Computed values

Ni3Si (space group Pm-3m), Ru on Ni's site | DFT-r2SCAN | q_Bader(Ru): -0.51 e | magnetic moment on the Ru atom: 0.1 μB | Ω_rel: 5.0 Å³ | d_min(Ru-Si): 2.47 Å | d_min(Ru-Ni): 2.51 Å